Relaxed structures from a DFT study of these cases:
- MoCl5 adsorbed on a full inhibitor layer of 1,2-ethanedithiol (bound by ethanedithiol → C2H5S2* + ½ H2; 3.4 per nm²) on bare TiN(100)
- the reaction MoCl5 → MoCl4* + Cl* at a full inhibitor layer of 1,2-ethanedithiol (bound by ethanedithiol → C2H5S2* + ½ H2; 3.4 per nm²) on bare TiN(100)
- the reaction MoCl5 → MoCl5* (between the inhibitors) at a full inhibitor layer of 1,2-ethanedithiol (bound by ethanedithiol → C2H5S2* + ½ H2; 3.4 per nm²) on bare TiN(100)
- the reaction [C2H5S2]* + MoCl5 → Cl* + [C2H5S2]MoCl4* at a full inhibitor layer of 1,2-ethanedithiol (bound by ethanedithiol → C2H5S2* + ½ H2; 3.4 per nm²) on bare TiN(100)
- MoCl5 adsorbed on a full inhibitor layer of 1,2-ethanedithiol (bound by ethanedithiol → C2H5S2* + ½ H2; 3.4 per nm²), less one molecule per cell, on bare TiN(100)
- the reaction [C2H5S2]* + MoCl5 → Cl* + [C2H5S2]MoCl4* at a full inhibitor layer of 1,2-ethanedithiol (bound by ethanedithiol → C2H5S2* + ½ H2; 3.4 per nm²), less one molecule per cell, on bare TiN(100)

They can include metastable forms and reference structures, such as a clean host or a free molecule. Learned potentials proposed many of the starting structures, and made any amorphous part.

A slab (C12Cl5H30MoN80S12Ti80, net moment 2 μB), relaxed in r2SCAN+rVV10 with the first 80 atoms held:
220
Lattice="13.3585 0 0 0 13.3585 0 0 0 27.5" pbc="T T F"
N 0 0 6
N 6.679 0 6
Ti 4.676 0.668 6
Ti 11.355 0.668 6
N 2.672 1.336 6
N 9.351 1.336 6
Ti 0.668 2.004 6
Ti 7.347 2.004 6
N 5.343 2.672 6
N 12.023 2.672 6
Ti 3.34 3.34 6
Ti 10.019 3.34 6
N 1.336 4.008 6
N 8.015 4.008 6
Ti 6.011 4.676 6
Ti 12.691 4.676 6
N 4.008 5.343 6
N 10.687 5.343 6
Ti 2.004 6.011 6
Ti 8.683 6.011 6
N 0 6.679 6
N 6.679 6.679 6
Ti 4.676 7.347 6
Ti 11.355 7.347 6
N 2.672 8.015 6
N 9.351 8.015 6
Ti 0.668 8.683 6
Ti 7.347 8.683 6
N 5.343 9.351 6
N 12.023 9.351 6
Ti 3.34 10.019 6
Ti 10.019 10.019 6
N 1.336 10.687 6
N 8.015 10.687 6
Ti 6.011 11.355 6
Ti 12.691 11.355 6
N 4.008 12.023 6
N 10.687 12.023 6
Ti 2.004 12.691 6
Ti 8.683 12.691 6
Ti 0 0 8.112
Ti 6.679 0 8.112
N 4.676 0.668 8.112
N 11.355 0.668 8.112
Ti 2.672 1.336 8.112
Ti 9.351 1.336 8.112
N 0.668 2.004 8.112
N 7.347 2.004 8.112
Ti 5.343 2.672 8.112
Ti 12.023 2.672 8.112
N 3.34 3.34 8.112
N 10.019 3.34 8.112
Ti 1.336 4.008 8.112
Ti 8.015 4.008 8.112
N 6.011 4.676 8.112
N 12.691 4.676 8.112
Ti 4.008 5.343 8.112
Ti 10.687 5.343 8.112
N 2.004 6.011 8.112
N 8.683 6.011 8.112
Ti 0 6.679 8.112
Ti 6.679 6.679 8.112
N 4.676 7.347 8.112
N 11.355 7.347 8.112
Ti 2.672 8.015 8.112
Ti 9.351 8.015 8.112
N 0.668 8.683 8.112
N 7.347 8.683 8.112
Ti 5.343 9.351 8.112
Ti 12.023 9.351 8.112
N 3.34 10.019 8.112
N 10.019 10.019 8.112
Ti 1.336 10.687 8.112
Ti 8.015 10.687 8.112
N 6.011 11.355 8.112
N 12.691 11.355 8.112
Ti 4.008 12.023 8.112
Ti 10.687 12.023 8.112
N 2.004 12.691 8.112
N 8.683 12.691 8.112
N 0.001 0.002 10.243
Ti 4.675 0.652 10.243
Ti 11.337 0.658 10.228
N 2.672 1.335 10.243
Ti 0.674 2.038 10.247
Ti 7.367 1.979 10.247
N 5.347 2.671 10.248
Ti 3.312 3.332 10.212
Ti 10.01 3.353 10.238
N 8.01 4 10.25
Ti 6.032 4.695 10.242
Ti 12.689 4.654 10.227
N 4.005 5.338 10.238
N 10.686 5.349 10.242
Ti 1.988 5.998 10.229
Ti 8.669 6.001 10.227
N 13.356 6.682 10.247
Ti 4.679 7.34 10.209
Ti 11.356 7.357 10.221
N 2.669 8.007 10.233
N 9.352 8.02 10.238
Ti 0.672 8.709 10.232
Ti 7.35 8.67 10.223
N 5.347 9.357 10.24
Ti 3.328 10.013 10.218
Ti 12.693 11.322 10.232
N 10.691 12.021 10.245
Ti 2.016 12.692 10.217
Ti 8.681 12.688 10.248
N 6.682 0.002 10.271
N 9.357 1.338 10.282
N 12.014 2.664 10.265
N 1.329 4.012 10.254
N 6.678 6.681 10.251
N 12.02 9.347 10.257
Ti 10.028 10.042 10.262
N 1.341 10.692 10.263
N 8.017 10.686 10.253
Ti 6.031 11.384 10.261
N 4.011 12.016 10.264
Ti 0.013 0.001 12.223
Ti 5.349 2.657 12.238
Ti 3.997 5.34 12.231
Ti 9.343 8.019 12.229
Ti 5.352 9.329 12.227
N 11.389 0.623 12.26
N 4.667 0.661 12.332
Ti 2.661 1.372 12.328
N 7.353 2.015 12.342
N 3.358 3.345 12.281
N 9.994 3.386 12.274
Ti 7.99 4.032 12.345
N 12.675 4.674 12.311
Ti 10.689 5.362 12.317
N 1.999 6.017 12.323
N 8.683 6.024 12.326
Ti 0.004 6.689 12.252
N 4.66 7.34 12.277
N 11.344 7.346 12.285
Ti 2.669 8.023 12.319
N 0.694 8.69 12.321
N 7.347 8.686 12.314
N 3.371 9.976 12.275
Ti 8.001 10.698 12.346
N 12.716 11.355 12.338
Ti 3.981 11.995 12.316
Ti 10.704 12.011 12.342
N 1.995 12.728 12.271
N 8.705 12.688 12.327
Ti 9.385 1.347 12.386
N 0.652 2.005 12.4
Ti 11.999 2.657 12.373
N 5.988 4.677 12.359
Ti 6.662 6.68 12.43
Ti 12.025 9.322 12.427
N 10.022 10.006 12.396
Ti 1.353 10.687 12.398
N 5.994 11.348 12.39
Ti 6.673 0.006 12.472
Ti 1.317 4.026 12.474
S 10.652 2.275 14.573
H 9.609 7.652 14.554
S 2.255 11.441 14.648
H 5.427 4.326 14.718
H 12.803 0.159 14.776
S 6.962 0.482 14.842
S 1.513 4.37 14.813
S 11.122 5.783 14.847
S 6.651 7.193 14.815
S 12.483 8.932 14.824
H 5.538 11.11 14.821
S 3.269 1.569 14.881
H 0.276 2.312 14.938
S 2.827 7.654 14.876
S 10.848 12.058 14.925
S 7.817 4.064 15.018
S 7.885 10.581 15
H 11.688 10.948 14.988
H 3.291 0.228 15.097
H 7.532 9.261 15.095
H 7.68 2.723 15.209
C 10.228 7.285 15.383
H 1.59 7.532 15.418
C 6.117 4.509 15.544
H 10.356 4.869 15.475
H 4.341 9.348 15.46
C 12.025 13.313 15.522
C 0.909 2.86 15.636
C 6.279 11.209 15.617
C 11.279 1.213 15.919
C 11.14 8.366 15.922
C 3.375 9.067 15.881
C 6.04 5.947 16.006
C 2.418 10.236 16.015
C 6.367 12.644 16.081
C 2.018 1.982 16.163
H 4.996 6.176 16.233
H 9.519 6.97 16.15
H 10.517 9.224 16.2
H 1.417 9.87 16.245
H 5.857 3.838 16.366
H 12.518 12.875 16.393
H 5.369 12.955 16.407
H 10.416 0.948 16.535
H 1.622 1.037 16.544
H 11.931 1.842 16.529
H 0.301 3.183 16.485
H 6.003 10.561 16.452
H 11.652 8.007 16.818
H 6.623 6.083 16.919
H 3.543 8.64 16.874
H 2.749 10.826 16.876
H 7.037 12.726 16.938
H 2.557 2.484 16.966
Cl 12.275 5.075 17.927
Cl 3.078 5.308 17.866
Cl 0.855 7.719 17.955
Mo 0.996 5.454 18.807
Cl 1.12 3.142 19.342
Cl 0.993 6.126 20.937

A slab (C12Cl5H30MoN80S12Ti80, net moment 2 μB), relaxed in r2SCAN+rVV10 with the first 80 atoms held:
220
Lattice="13.3585 0 0 0 13.3585 0 0 0 27.5" pbc="T T F"
N 0 0 6
N 6.679 0 6
Ti 4.676 0.668 6
Ti 11.355 0.668 6
N 2.672 1.336 6
N 9.351 1.336 6
Ti 0.668 2.004 6
Ti 7.347 2.004 6
N 5.343 2.672 6
N 12.023 2.672 6
Ti 3.34 3.34 6
Ti 10.019 3.34 6
N 1.336 4.008 6
N 8.015 4.008 6
Ti 6.011 4.676 6
Ti 12.691 4.676 6
N 4.008 5.343 6
N 10.687 5.343 6
Ti 2.004 6.011 6
Ti 8.683 6.011 6
N 0 6.679 6
N 6.679 6.679 6
Ti 4.676 7.347 6
Ti 11.355 7.347 6
N 2.672 8.015 6
N 9.351 8.015 6
Ti 0.668 8.683 6
Ti 7.347 8.683 6
N 5.343 9.351 6
N 12.023 9.351 6
Ti 3.34 10.019 6
Ti 10.019 10.019 6
N 1.336 10.687 6
N 8.015 10.687 6
Ti 6.011 11.355 6
Ti 12.691 11.355 6
N 4.008 12.023 6
N 10.687 12.023 6
Ti 2.004 12.691 6
Ti 8.683 12.691 6
Ti 0 0 8.112
Ti 6.679 0 8.112
N 4.676 0.668 8.112
N 11.355 0.668 8.112
Ti 2.672 1.336 8.112
Ti 9.351 1.336 8.112
N 0.668 2.004 8.112
N 7.347 2.004 8.112
Ti 5.343 2.672 8.112
Ti 12.023 2.672 8.112
N 3.34 3.34 8.112
N 10.019 3.34 8.112
Ti 1.336 4.008 8.112
Ti 8.015 4.008 8.112
N 6.011 4.676 8.112
N 12.691 4.676 8.112
Ti 4.008 5.343 8.112
Ti 10.687 5.343 8.112
N 2.004 6.011 8.112
N 8.683 6.011 8.112
Ti 0 6.679 8.112
Ti 6.679 6.679 8.112
N 4.676 7.347 8.112
N 11.355 7.347 8.112
Ti 2.672 8.015 8.112
Ti 9.351 8.015 8.112
N 0.668 8.683 8.112
N 7.347 8.683 8.112
Ti 5.343 9.351 8.112
Ti 12.023 9.351 8.112
N 3.34 10.019 8.112
N 10.019 10.019 8.112
Ti 1.336 10.687 8.112
Ti 8.015 10.687 8.112
N 6.011 11.355 8.112
N 12.691 11.355 8.112
Ti 4.008 12.023 8.112
Ti 10.687 12.023 8.112
N 2.004 12.691 8.112
N 8.683 12.691 8.112
N 0 0.001 10.243
Ti 4.675 0.656 10.242
Ti 11.337 0.661 10.226
N 2.671 1.334 10.242
Ti 0.673 2.035 10.249
Ti 7.365 1.982 10.245
N 5.348 2.673 10.249
Ti 3.315 3.328 10.214
Ti 10.011 3.354 10.244
Ti 6.038 4.696 10.244
Ti 12.688 4.653 10.232
N 4.007 5.337 10.239
Ti 1.989 5.996 10.226
Ti 8.671 6.001 10.231
N 13.356 6.681 10.248
Ti 4.679 7.34 10.213
Ti 11.355 7.357 10.224
N 2.669 8.007 10.232
N 9.352 8.02 10.239
Ti 0.671 8.705 10.238
Ti 7.349 8.669 10.225
N 5.345 9.358 10.24
Ti 3.326 10.013 10.22
Ti 12.691 11.323 10.234
N 10.689 12.021 10.243
Ti 2.013 12.692 10.218
Ti 8.678 12.687 10.247
N 6.68 0.003 10.27
N 9.355 1.338 10.282
N 12.014 2.665 10.265
N 1.33 4.009 10.254
N 8.013 4.001 10.251
N 10.687 5.349 10.252
N 6.68 6.682 10.253
N 12.02 9.347 10.255
Ti 10.026 10.041 10.26
N 1.338 10.69 10.265
N 8.014 10.685 10.254
Ti 6.027 11.386 10.259
N 4.009 12.017 10.262
Ti 5.352 2.661 12.24
Ti 4.005 5.34 12.23
Ti 9.341 8.022 12.235
Ti 5.349 9.332 12.226
Ti 0.008 13.356 12.223
N 11.385 0.621 12.254
N 4.664 0.664 12.328
Ti 2.661 1.368 12.329
N 7.354 2.019 12.334
N 3.362 3.342 12.276
N 9.998 3.384 12.283
N 12.681 4.669 12.316
Ti 10.688 5.375 12.335
N 2.003 6.013 12.313
N 8.69 6.023 12.325
Ti 0.001 6.681 12.251
N 4.668 7.34 12.284
N 11.346 7.349 12.285
Ti 2.661 8.017 12.312
N 0.687 8.683 12.35
N 7.346 8.69 12.312
N 3.369 9.978 12.274
Ti 7.989 10.705 12.347
Ti 3.976 11.998 12.312
Ti 10.697 12.006 12.34
N 1.991 12.726 12.27
N 8.696 12.689 12.325
Ti 9.38 1.341 12.381
N 0.652 2.002 12.393
Ti 11.998 2.655 12.369
Ti 7.998 4.033 12.351
N 5.992 4.679 12.365
Ti 6.664 6.681 12.438
Ti 12.048 9.331 12.417
N 10.016 10.012 12.378
Ti 1.353 10.683 12.397
N 5.987 11.352 12.387
N 12.711 11.354 12.351
Ti 6.668 0.011 12.469
Ti 1.326 4.028 12.474
H 9.838 8.393 14.508
S 10.666 2.24 14.586
S 2.209 11.426 14.661
H 12.773 0.07 14.759
S 6.937 0.566 14.824
H 0.146 2.448 14.848
H 5.495 4.348 14.754
S 1.592 4.361 14.803
S 6.768 7.186 14.824
S 2.92 7.629 14.844
H 5.487 11.261 14.846
S 3.191 1.585 14.886
S 11.345 5.695 14.884
S 12.178 8.946 14.867
S 10.735 12.088 14.905
S 7.893 4.094 15.011
S 7.807 10.61 15.005
H 11.47 10.893 15.026
H 3.308 0.254 15.113
H 7.413 9.3 15.111
H 4.376 9.45 15.08
H 7.76 2.754 15.202
C 10.533 8.325 15.359
H 10.854 4.571 15.457
H 1.719 7.543 15.463
C 11.992 13.253 15.51
C 0.828 2.895 15.569
C 6.2 4.53 15.567
C 6.239 11.315 15.634
C 3.544 9.107 15.696
C 11.313 1.183 15.927
C 10.497 6.924 15.937
C 6.136 5.966 16.034
C 2.537 10.205 15.981
C 1.819 1.869 16.077
H 9.458 6.614 16.066
H 10.123 9.006 16.11
C 6.405 12.74 16.102
H 1.338 0.904 16.249
H 5.101 6.214 16.28
H 1.587 9.776 16.307
H 0.26 3.263 16.427
H 5.957 3.857 16.391
H 12.47 12.775 16.367
H 12.011 1.795 16.502
H 5.939 10.675 16.467
H 5.444 13.082 16.499
H 10.466 0.954 16.579
H 3.941 8.73 16.642
H 2.922 10.79 16.822
H 6.729 6.099 16.941
H 11.023 6.889 16.892
H 7.137 12.796 16.911
H 2.288 2.214 16.998
Cl 0.51 6.92 17.55
Cl 3.575 4.275 18.016
Cl 3.571 7.469 18.69
Mo 1.967 5.686 18.823
Cl 0.387 3.893 18.859
Cl 1.831 5.927 21.043

A slab (C12H30N80S12Ti80), relaxed in r2SCAN+rVV10 with the first 80 atoms held:
214
Lattice="13.3585 0 0 0 13.3585 0 0 0 25" pbc="T T F"
N 0 0 6
N 6.679 0 6
Ti 4.676 0.668 6
Ti 11.355 0.668 6
N 2.672 1.336 6
N 9.351 1.336 6
Ti 0.668 2.004 6
Ti 7.347 2.004 6
N 5.343 2.672 6
N 12.023 2.672 6
Ti 3.34 3.34 6
Ti 10.019 3.34 6
N 1.336 4.008 6
N 8.015 4.008 6
Ti 6.011 4.676 6
Ti 12.691 4.676 6
N 4.008 5.343 6
N 10.687 5.343 6
Ti 2.004 6.011 6
Ti 8.683 6.011 6
N 0 6.679 6
N 6.679 6.679 6
Ti 4.676 7.347 6
Ti 11.355 7.347 6
N 2.672 8.015 6
N 9.351 8.015 6
Ti 0.668 8.683 6
Ti 7.347 8.683 6
N 5.343 9.351 6
N 12.023 9.351 6
Ti 3.34 10.019 6
Ti 10.019 10.019 6
N 1.336 10.687 6
N 8.015 10.687 6
Ti 6.011 11.355 6
Ti 12.691 11.355 6
N 4.008 12.023 6
N 10.687 12.023 6
Ti 2.004 12.691 6
Ti 8.683 12.691 6
Ti 0 0 8.112
Ti 6.679 0 8.112
N 4.676 0.668 8.112
N 11.355 0.668 8.112
Ti 2.672 1.336 8.112
Ti 9.351 1.336 8.112
N 0.668 2.004 8.112
N 7.347 2.004 8.112
Ti 5.343 2.672 8.112
Ti 12.023 2.672 8.112
N 3.34 3.34 8.112
N 10.019 3.34 8.112
Ti 1.336 4.008 8.112
Ti 8.015 4.008 8.112
N 6.011 4.676 8.112
N 12.691 4.676 8.112
Ti 4.008 5.343 8.112
Ti 10.687 5.343 8.112
N 2.004 6.011 8.112
N 8.683 6.011 8.112
Ti 0 6.679 8.112
Ti 6.679 6.679 8.112
N 4.676 7.347 8.112
N 11.355 7.347 8.112
Ti 2.672 8.015 8.112
Ti 9.351 8.015 8.112
N 0.668 8.683 8.112
N 7.347 8.683 8.112
Ti 5.343 9.351 8.112
Ti 12.023 9.351 8.112
N 3.34 10.019 8.112
N 10.019 10.019 8.112
Ti 1.336 10.687 8.112
Ti 8.015 10.687 8.112
N 6.011 11.355 8.112
N 12.691 11.355 8.112
Ti 4.008 12.023 8.112
Ti 10.687 12.023 8.112
N 2.004 12.691 8.112
N 8.683 12.691 8.112
N 13.356 0.002 10.244
Ti 4.675 0.666 10.236
Ti 11.329 0.656 10.217
N 2.673 1.335 10.24
Ti 0.685 2.029 10.245
N 12.015 2.67 10.248
Ti 3.316 3.333 10.217
N 8.008 3.998 10.25
Ti 6.035 4.693 10.233
Ti 12.696 4.674 10.226
N 4.004 5.34 10.239
N 10.683 5.34 10.246
Ti 1.984 6.003 10.232
Ti 8.671 6 10.231
N 6.679 6.682 10.249
Ti 4.679 7.344 10.213
Ti 11.356 7.346 10.217
N 2.672 8.009 10.233
N 9.353 8.018 10.234
Ti 0.676 8.7 10.232
Ti 7.348 8.671 10.221
N 5.347 9.359 10.238
Ti 3.329 10.013 10.216
Ti 12.698 11.328 10.232
Ti 6.037 11.382 10.249
N 4.01 12.021 10.25
Ti 2.006 12.695 10.219
N 6.679 0.001 10.27
N 9.351 1.337 10.269
Ti 7.362 1.973 10.251
N 5.347 2.675 10.252
Ti 9.993 3.344 10.251
N 1.331 4.013 10.255
N 13.356 6.686 10.253
N 12.022 9.345 10.257
Ti 10.024 10.039 10.255
N 1.341 10.69 10.257
N 8.02 10.688 10.253
N 10.69 12.02 10.253
Ti 8.68 12.699 10.259
Ti 12.016 2.671 12.25
Ti 3.996 5.34 12.229
Ti 9.347 8.009 12.223
Ti 5.354 9.34 12.225
Ti 0.005 13.356 12.242
N 4.652 0.677 12.309
N 11.378 0.668 12.255
Ti 2.671 1.369 12.326
Ti 5.347 2.668 12.254
N 3.356 3.346 12.304
Ti 7.993 4.039 12.328
N 5.976 4.699 12.317
N 12.68 4.677 12.309
Ti 10.683 5.349 12.318
N 2.003 6.02 12.328
N 8.684 6.015 12.34
Ti 13.349 6.692 12.275
N 4.668 7.345 12.296
N 11.329 7.332 12.271
Ti 2.68 8.025 12.305
N 0.699 8.689 12.326
N 7.35 8.689 12.318
N 3.374 9.995 12.288
Ti 8.01 10.698 12.336
N 12.714 11.334 12.323
Ti 3.981 12.011 12.271
Ti 10.701 12.006 12.318
N 1.997 12.717 12.287
Ti 9.369 1.337 12.415
N 0.652 2.006 12.381
N 7.344 1.992 12.353
N 10.019 3.354 12.356
Ti 6.669 6.691 12.409
Ti 12.049 9.322 12.382
N 10.03 10.005 12.385
Ti 1.357 10.681 12.387
N 5.995 11.344 12.362
N 8.698 12.689 12.377
Ti 1.313 4.016 12.455
Ti 6.664 13.349 12.477
H 10.031 8.09 14.491
H 5.292 11.288 14.689
S 2.039 11.367 14.716
S 11.761 12.368 14.732
H 0.432 1.478 14.75
S 7.094 3.566 14.765
S 1.522 4.461 14.83
S 6.733 7.185 14.845
S 12.385 8.554 14.796
S 6.414 0.065 14.902
S 9.982 1.736 14.867
S 2.854 7.662 14.898
S 2.838 1.477 14.955
S 11.129 5.302 14.962
S 8.214 10.504 15.014
H 2.795 0.115 15.096
H 7.953 9.168 15.074
H 12.187 11.129 15.086
H 8.126 2.725 15.167
H 10.175 4.428 15.35
H 1.563 7.548 15.281
C 10.723 8.066 15.345
C 1.123 1.744 15.549
H 5.125 5.501 15.526
H 4.197 9.511 15.473
C 5.774 11.832 15.503
H 8.927 13.041 15.471
C 6.075 5.869 15.926
C 3.287 9.107 15.921
C 9.681 0.302 15.956
C 0.916 3.18 15.981
C 10.601 6.717 16.016
H 10.35 8.822 16.041
H 13.203 3.341 16.141
C 2.209 10.166 16.072
C 6.838 10.969 16.142
C 7.029 4.712 16.18
H 9.555 6.558 16.283
H 1.238 9.698 16.255
H 5.004 12.046 16.253
C 10.917 12.854 16.276
H 0.966 1.058 16.385
H 8.033 5.074 16.404
H 6.424 10.023 16.503
H 10.653 11.941 16.815
H 11.634 0.071 16.865
H 9.245 0.678 16.885
H 1.434 3.367 16.924
H 5.852 6.342 16.886
H 11.222 6.675 16.912
H 3.552 8.701 16.901
H 6.669 4.116 17.024
H 2.457 10.761 16.957
H 7.302 11.495 16.979

A slab (C12H30N80S12Ti80), relaxed in r2SCAN+rVV10 with the first 80 atoms held:
214
Lattice="13.3585 0 0 0 13.3585 0 0 0 25" pbc="T T F"
N 0 0 6
N 6.679 0 6
Ti 4.676 0.668 6
Ti 11.355 0.668 6
N 2.672 1.336 6
N 9.351 1.336 6
Ti 0.668 2.004 6
Ti 7.347 2.004 6
N 5.343 2.672 6
N 12.023 2.672 6
Ti 3.34 3.34 6
Ti 10.019 3.34 6
N 1.336 4.008 6
N 8.015 4.008 6
Ti 6.011 4.676 6
Ti 12.691 4.676 6
N 4.008 5.343 6
N 10.687 5.343 6
Ti 2.004 6.011 6
Ti 8.683 6.011 6
N 0 6.679 6
N 6.679 6.679 6
Ti 4.676 7.347 6
Ti 11.355 7.347 6
N 2.672 8.015 6
N 9.351 8.015 6
Ti 0.668 8.683 6
Ti 7.347 8.683 6
N 5.343 9.351 6
N 12.023 9.351 6
Ti 3.34 10.019 6
Ti 10.019 10.019 6
N 1.336 10.687 6
N 8.015 10.687 6
Ti 6.011 11.355 6
Ti 12.691 11.355 6
N 4.008 12.023 6
N 10.687 12.023 6
Ti 2.004 12.691 6
Ti 8.683 12.691 6
Ti 0 0 8.112
Ti 6.679 0 8.112
N 4.676 0.668 8.112
N 11.355 0.668 8.112
Ti 2.672 1.336 8.112
Ti 9.351 1.336 8.112
N 0.668 2.004 8.112
N 7.347 2.004 8.112
Ti 5.343 2.672 8.112
Ti 12.023 2.672 8.112
N 3.34 3.34 8.112
N 10.019 3.34 8.112
Ti 1.336 4.008 8.112
Ti 8.015 4.008 8.112
N 6.011 4.676 8.112
N 12.691 4.676 8.112
Ti 4.008 5.343 8.112
Ti 10.687 5.343 8.112
N 2.004 6.011 8.112
N 8.683 6.011 8.112
Ti 0 6.679 8.112
Ti 6.679 6.679 8.112
N 4.676 7.347 8.112
N 11.355 7.347 8.112
Ti 2.672 8.015 8.112
Ti 9.351 8.015 8.112
N 0.668 8.683 8.112
N 7.347 8.683 8.112
Ti 5.343 9.351 8.112
Ti 12.023 9.351 8.112
N 3.34 10.019 8.112
N 10.019 10.019 8.112
Ti 1.336 10.687 8.112
Ti 8.015 10.687 8.112
N 6.011 11.355 8.112
N 12.691 11.355 8.112
Ti 4.008 12.023 8.112
Ti 10.687 12.023 8.112
N 2.004 12.691 8.112
N 8.683 12.691 8.112
N 0.001 0.001 10.241
Ti 4.677 0.656 10.239
Ti 11.339 0.658 10.226
N 2.671 1.336 10.239
Ti 7.368 1.979 10.246
N 5.347 2.672 10.244
Ti 3.313 3.331 10.212
Ti 10.011 3.353 10.238
N 8.011 4.001 10.249
Ti 6.032 4.694 10.237
Ti 12.69 4.654 10.231
N 4.005 5.339 10.236
N 10.687 5.347 10.246
Ti 1.989 5.999 10.23
Ti 8.669 6.003 10.232
N 13.356 6.681 10.245
Ti 4.678 7.342 10.21
Ti 11.356 7.355 10.222
N 2.669 8.009 10.23
N 9.352 8.019 10.235
Ti 0.67 8.706 10.234
Ti 7.349 8.669 10.226
N 5.346 9.357 10.238
Ti 3.327 10.014 10.219
Ti 12.692 11.324 10.233
N 10.691 12.02 10.243
Ti 2.013 12.693 10.216
Ti 8.68 12.689 10.246
N 6.682 0.002 10.269
N 9.357 1.337 10.278
Ti 0.673 2.036 10.251
N 12.015 2.665 10.265
N 1.329 4.012 10.257
N 6.678 6.681 10.252
N 12.02 9.346 10.257
Ti 10.025 10.039 10.26
N 1.339 10.692 10.26
N 8.017 10.685 10.252
Ti 6.032 11.382 10.256
N 4.012 12.018 10.257
Ti 0.012 -0.001 12.221
Ti 5.349 2.656 12.229
Ti 3.999 5.339 12.223
Ti 0.004 6.686 12.247
Ti 9.342 8.019 12.225
Ti 5.35 9.333 12.223
N 11.387 0.624 12.262
N 4.668 0.665 12.335
Ti 2.658 1.372 12.317
N 7.353 2.014 12.342
N 3.36 3.344 12.288
N 9.996 3.384 12.278
Ti 7.992 4.031 12.334
N 12.679 4.676 12.331
Ti 10.698 5.362 12.312
N 2.003 6.017 12.327
N 8.683 6.024 12.338
N 4.657 7.342 12.287
N 11.346 7.342 12.292
Ti 2.672 8.024 12.302
N 0.688 8.686 12.331
N 7.344 8.683 12.326
N 3.368 9.989 12.29
Ti 8.001 10.697 12.338
N 12.713 11.354 12.342
Ti 3.985 12.003 12.29
Ti 10.702 12.007 12.33
N 1.997 12.723 12.277
N 8.702 12.688 12.331
Ti 9.384 1.342 12.373
N 0.652 2.002 12.402
Ti 12 2.656 12.364
N 5.99 4.675 12.35
Ti 6.657 6.679 12.419
Ti 12.03 9.321 12.399
N 10.021 10.004 12.396
Ti 1.352 10.687 12.381
N 5.995 11.348 12.381
Ti 6.675 0.007 12.453
Ti 1.323 4.029 12.451
H 9.576 7.637 14.485
S 10.631 2.271 14.588
H 5.394 4.23 14.634
S 2.143 11.453 14.703
H 12.759 0.156 14.75
S 1.564 4.355 14.848
H 5.51 11.106 14.771
S 6.96 0.46 14.861
S 3.201 1.514 14.903
H 0.194 2.379 14.902
S 6.586 7.125 14.858
S 2.693 7.7 14.891
S 12.449 8.901 14.869
S 10.825 12.036 14.923
S 7.768 4.025 15.027
S 11.04 5.764 14.95
S 7.845 10.572 15.016
H 11.682 10.943 14.982
H 3.156 0.158 15.064
H 7.49 9.256 15.103
H 7.649 2.677 15.198
H 1.372 7.845 15.182
H 4.229 9.421 15.349
H 10.119 4.903 15.429
C 10.138 7.301 15.364
C 6.041 4.415 15.493
C 11.998 13.296 15.509
C 0.853 2.868 15.619
C 6.223 11.194 15.593
C 11.248 1.19 15.923
C 11.026 8.405 15.899
C 3.319 9.112 15.86
C 5.892 5.845 15.969
C 1.89 1.891 16.133
H 4.825 6.042 16.112
H 9.371 7.036 16.094
H 10.394 9.282 16.08
C 2.357 10.268 16.071
C 6.295 12.627 16.068
H 5.764 3.716 16.285
H 1.368 9.893 16.349
H 5.281 12.937 16.344
H 1.433 0.936 16.412
H 5.918 10.536 16.41
H 12.515 12.855 16.365
H 10.384 0.913 16.533
H 11.906 1.805 16.54
H 0.242 3.202 16.463
H 3.611 8.697 16.828
H 6.396 5.972 16.931
H 11.445 8.095 16.859
H 2.735 10.855 16.914
H 2.411 2.303 16.999
H 6.923 12.698 16.959
